When a Zn atom (bonded to 4 O; 3.86 Å from the defect) at an O vacancy holding one H (charge -1; as H on metal; the missing O was bonded to 2 In and 1 Zn; nearest metals Zn at 1.8 Å, In at 2.3 Å, In at 2.3 Å, Ga at 3.2 Å and Ga at 3.7 Å) in low-density amorphous structure of InGaZnO4 at 4.75 grams per cubic centimetre is calculated with r²SCAN (remark: such values missed their lab check; a learned potential made the glass; metals trap two of the electrons, and in HSE06 such forms are almost never as stable as charge +1), the C_Q (e²qQ/h) of ⁶⁷Zn is -19.0 MHz and the quadrupolar asymmetry is 0.40.
When gaseous ClO2 (name: chlorine dioxide) is calculated with binary-encounter-Bethe (BEB) theory on Hartree-Fock orbitals with an ωB97M-V threshold (remark: not checked against measurements; its ionization threshold is unsure), the total electron ionization cross section at 100 eV is 5.09 Å², the total electron ionization cross section at 200 eV is 4.43 Å², the total electron ionization cross section at 500 eV is 2.78 Å² and the total electron ionization cross section at 1000 eV is 1.73 Å².
When a C atom (in C2H5; bonded to 2 H and C, and to Ge of the surface) of reacted ZnEt2 (split into C2H5Zn (on Ge) and C2H5 (on Ge)) on unpassivated germanium (100) in the p(2×2) tilted-dimer structure (at a coverage of 0.78/nm²) is calculated with r2SCAN ΔSCF on r2SCAN+rVV10 geometries (remark: its lab check passed, but had no case like this; other products may be lower), the C 1s core-electron binding energy (CEBE) from the adsorbate-free substrate's vacuum level on a scale anchored to one measured line is 288.89 eV.
We ran LC-ωPBE-D3(BJ)/SMD//B3LYP-D4 on aqueous-phase silicon–oxygen bond cleavage by F⁻ in hydrogen silsesquioxane modeled as the SiH(OH)2–OSiH3 cluster (extra explicit waters: 3, etchant: 1 M, mechanism: associative) (remark: this method missed its lab check; the change with temperature is unreliable) and found that its log₁₀(k_TST/s⁻¹) per bond (80 °C, [etchant] = 1 M) is 1.8.
We ran rev-vdW-DF2//r2SCAN+rVV10 on the reaction GeCl2(g) → GeCl2* (addition to dangling bonds; the Ge atom bridges the two sites) at the two atoms of the upper terrace's last dimer (bare Si and bare Si) on clean Si(001)-(2×1) surface with rebonded SB step edges (in-plane supercell area 4.73 nm²) (remark: r2SCAN+rVV10 missed its lab check on barriers; a lower path may exist; a structure isn't fully relaxed; other bonds change too; the steps were kept buckled, though a level form with spins is lower in some methods) and found that its activation energy from the start of the reaction path is 0.72 eV.
When a Hf self-interstitial in baddeleyite-type HfO2 (N↑ − N↓ equivalent to 0 μB at q = +4 and 1 μB at q = +3) is calculated with HSE06 + one-dimensional multiphonon theory (remark: an unsure charge correction; from an extrapolated curve; other routes probably dominate; such values missed their lab check badly, and real capture can be far faster), the direct NMP electron capture cross section, 300 K, charge state +4 is 6.3e-21 cm², the direct NMP electron capture cross section, 150 K, charge state +4 is 1.6e-21 cm², the direct NMP electron capture cross section, 450 K, charge state +4 is 4.3e-20 cm², the direct multiphonon electron capture coefficient at room temperature for the defect in charge state +4 is 5.9e-14 cm³/s and the E_a of the electron capture cross section around 300 K, defect initially in charge state +4 is 0.10 eV.
When CH2CH(C)O(ads) → CHCH(C)O(ads) + H(ads) on the Rh(211) surface is calculated with RPBE//rev-vdW-DF2, the E_TS − E_IS, with the adsorbed reactant as initial state is 1.10 eV.
We ran PBE0-D3(BJ)//ωB97X-D3(BJ) on gaseous HfCpH2 (name: (cyclopentadienyl)dihydridohafnium) (remark: not checked against measurements; a ground state's spin is unsure) and found that its adiabatic electron affinity E_ea is 0.38 eV and its VDE (anion) is 0.47 eV.
We ran ωB97M-V/C-PCM//B3LYP-D4 on Nb-N cleavage by F⁻(aq) in NbO(OH)2-NHNbO(OH)2 (oxidized Nb nitride surface, cluster model) (extra explicit waters: 3, etchant: 1 M, path: new group binds to the metal first) (remark: this method missed its lab check; includes the metal's uptake of water; the metal may hold too few waters; forms with a further bridge, which can be much lower, were left out) and found that its free energy of the pre-reaction complex with respect to the isolated reactants at 25 °C is -62.6 kJ/mol, its G_rel of the 1st TS (forming Nb–F bond, 25 °C, zero at separated reactants) is -60.9 kJ/mol, its intermediate free energy referenced to the free reactants (bond not yet broken, entering group other than water bonded to the metal, 25 °C) is -124.5 kJ/mol and its G(product complex) − G(separated reactants) at 25 °C is -149.2 kJ/mol.
We ran TASK on V_O defect in the interface region of a-HfO2 on a-InGaZn4O7 (d = 3.1 Å from interface 2 into a-HfO2, first shell 3 Hf / 1 Zn) (remark: one site in one model; one charge is only metastable; the same calculation in HSE06 missed its lab check) and found that its (+1/0) charge transition level above the a-InGaZn4O7 VBM is 3.00 eV.
When interstitial F at the coincidence interface of tetragonal WSi2(110) with N-terminated TiN(111) (one solute atom per 0.71 nm², matched at 4:9 surface cells, rotated by 0.2°, TiN strained by 1.2% and 0.4%) is calculated with RPBE (remark: the same calculation in r2SCAN missed its lab check; an idealized interface, with no sites tried inside the TiN), the change in ideal work of separation per segregant atom, Rice-Wang thermodynamic model, segregant on the TiN fracture surface (negative if embrittling) is -1.25 eV.
When a metal with a share of the trapped electrons at an O vacancy holding one H (charge -1; with two electrons trapped on metals) in amorphous In-Ga-Zn oxide (In:Ga:Zn = 5:1:6) is calculated with HSE06 ΔSCF on r2SCAN geometries (remark: not checked against measurements; a learned potential made the glass; most sites may ionize in a larger cell; some sites aren't minima in HSE06; some sites include a lasting rearrangement of the glass; most sites are probably less stable than at charge +1), the intersite spread in the chemical shift of the In 3d photoelectron binding energy (1σ, restricted to the 14 sites where that atom is In) is 0.26 eV.
We ran rev-vdW-DF2 on OH adsorbed on Al/Co-terminated CoAl(110) (slab cell with a surface area of 0.91 nm²) (remark: not checked against measurements; the surface itself rearranges; the program warned about an electronic state) and found that its adlayer formation energy per adsorbate at 13.2/nm², with gaseous H2O and H2 as reference states is -0.87 eV.
When the reaction Ru(tmm)(CO)3 → Ru(tmm)(CO)2* + CO (Ru(tmm)(CO)3 = tricarbonyl(trimethylenemethane)ruthenium) on non-crystalline TiO2 with 4.1 surface OH groups per square nanometer (in-plane cell area 1.46 nm²) is calculated with r2SCAN+rVV10 (remark: one patch of a glass that a learned potential made), the Bader charge of the reacting O atom at the transition state is -1.17 e, the Bader charge of the reacting Ru atom at the transition state is 0.86 e and the Bader charge of the reacting C atom at the transition state is 1.12 e.
When tetrakis(tert-butoxo)hafnium adsorbed on a full inhibitor layer of bis(dimethylamino)dimethylsilane (bound by SiMe2(NMe2)2 + H* → SiC4H12N* + C2H7N; 2.1 per nm²) on non-crystalline SiO2 with 4.1 surface OH groups per square nanometer (supercell area 1.45 nm², p_gas = 10 Pa) is calculated with transition-state theory on rev-vdW-DF2//r2SCAN+rVV10 (remark: not checked against measurements; crowded by its periodic images; one patch of a glass that a learned potential made; the slab has a lower form; with estimated vibrations), the common logarithm of the fraction of sites occupied by the intact molecule at equilibrium at 250 °C, disregarding reactions is -9.6.
We ran RPBE//rev-vdW-DF2 on the decomposition step of surface-bound cyclic C(CH)CHCHCHCH to cyclic C(C)CHCHCHCH plus adsorbed H on Ir(111) (remark: not checked against measurements) and found that its ΔE_rxn (species adsorbed separately) is 0.07 eV.
We ran rev-vdW-DF2 on an adlayer of atomic Ru on Ru/Si-terminated CsCl-type RuSi(110) (slab cell with a surface area of 0.97 nm²) (remark: not checked against measurements) and found that its mean formation energy per adsorbate at 1.0 per nm², against Ru(s) is 1.86 eV.
We ran r²SCAN on an O atom (bonded to 4 In; 3.74 Å from the defect) at interstitial H (charge -1; as H on metal; nearest metals Ga at 1.7 Å, In at 1.7 Å, Ga at 2.6 Å, In at 2.9 Å and In at 3.4 Å) in amorphous indium gallium oxide with an atomic In:Ga ratio of 3:1 (remark: not checked against measurements; a learned potential made the glass; usually not the lowest form at this charge; includes a lasting rearrangement of the glass; without the cell's charged background, about 0.2 eV higher per unit of positive charge; with the core hole its sign may differ) and found that its ΔE_B(O 1s, initial state) with respect to the pristine-film O average is 0.43 eV and its O 1s binding energy shift in the initial-state approximation, relative to the same atom without the defect is 0.17 eV.
When a Si dangling bond (backed by three N) with added S near the interface of SiO2 on Si3N4 (z = 2.0 Å into amorphous Si3N4, with z = 0 at interface 1) is calculated with HISS (remark: one site in one model; the site was built around H, so may be tight; a lower structure may be missing; not checked against measurements), the passivation reaction energy (negative if exothermic) exchanging atoms with orthorhombic S8 (Fermi level at mid-gap of amorphous Si3N4) is -1.64 eV and the passivation reaction energy (negative if exothermic) from H2S, releasing H2, Fermi level at mid-gap of amorphous Si3N4 is -1.14 eV.
When gaseous CoF4 (name: cobalt tetrafluoride) is calculated with ωB97M-V without VV10//ωB97X-D3(BJ), the dipole moment μ is 0.00 D.
We ran PBEsol on monoclinic (P21/c) Hf0.5Zr0.5O2 with Ga on 6.25% of the cation sites, Sc on 6.25% of the cation sites and compensating vacancies on 3.12% of the O sites (stress-free, one quasi-random Hf14Zr14Ga2Sc2O62 cell) (remark: not checked against measurements) and found that its average high-frequency dielectric constant ε_∞ is 5.03.
When the gas-phase dissociative electron attachment e⁻ + Mo(EtCp) → Mo⁻ + EtCp is calculated with r2SCAN-D4//ωB97X-D3(BJ) (remark: not checked against measurements), the thermochemical reaction threshold ΔE(0 K) is 1.67 eV.
When Zr on B's site in Al7BN8 in Cm (an ordered alloy) is calculated with DD-RSH-CAM (remark: this method missed its lab check), the maximum stable charge state, q_max is 1 e.
We ran B2GP-PLYP-D3(BJ)//ωB97X-D3(BJ) on the gas-phase dissociative electron attachment e⁻ + Se(NH2)(OiPr) → Se(NH2) + OiPr⁻ (remark: not checked against measurements) and found that its thermochemical reaction threshold ΔE(0 K) is 0.53 eV.